Simulation summary

At the r²SCAN level, orthorhombic SrLu<sub>2</sub>Al<sub>2</sub>O<sub>7</sub> (space group Ima2) shows a V/N of 14.1 Å3/atom.
According to r²SCAN+rVV10, monoclinic TaOIBr (space group C2/m) has a V/N of 24.6 Å3/atom.